Crystal, Symmetry, System, Theory, Result
perovskite sodium uranate(V), -, -, r²SCAN+U, shear elastic modulus 58 GPa
SrTiGeO5, "C2/c, #15", -, DFT-r2SCAN, shear elastic modulus 50 GPa; Young's modulus E 132 GPa
cadmium chloride, "P63mc, #186", -, r²SCAN+rVV10, shear elastic modulus 11 GPa; Young's modulus E 30 GPa
Hf3Ti, R3m, -, DFT-r2SCAN, shear elastic modulus 53 GPa; Young's modulus E 138 GPa
BeMnAlO4, "Imma, #74", -, r²SCAN+U, shear elastic modulus 119 GPa; Young's modulus E 297 GPa
ZrCr2H2, I-4, no spin, DFT-PBE, shear elastic modulus 50 GPa; Young's modulus E 138 GPa
V7S8, "P-3m1, #164", -, DFT-PBE, shear elastic modulus 83 GPa; Young's modulus E 189 GPa
Au3In2Sn4, "I-4m2, #119", -, DFT-r2SCAN, shear elastic modulus 12 GPa; Young's modulus E 34 GPa
CdSi4P4Cl2, "P-3m1, #164", -, r²SCAN+rVV10, shear elastic modulus 23.7 GPa; Young's modulus E 58.4 GPa
Cu2IBr, "I-42d, #122", -, r²SCAN+rVV10, shear elastic modulus 13 GPa; Young's modulus E 36 GPa
Mo3Be, Pm-3n, -, DFT-r2SCAN, shear elastic modulus 115 GPa; Young's modulus E 297 GPa
Ni2PSe, "P-6m2, #187", -, DFT-PBE, shear elastic modulus 37 GPa; Young's modulus E 103 GPa
Zn2Be3Si5N10, P1, -, DFT-r2SCAN, shear elastic modulus 155 GPa; Young's modulus E 377 GPa
UCo4B4, "P42/nmc, #137", without spin polarization, DFT-r2SCAN, shear elastic modulus 110 GPa; Young's modulus E 291 GPa
W4MoGaB2, "I4/mcm, #140", -, DFT-r2SCAN, shear elastic modulus 157 GPa; Young's modulus E 401 GPa
Rb2NiP2, "Cmcm, #63", -, DFT-r2SCAN, shear elastic modulus 14 GPa; Young's modulus E 34 GPa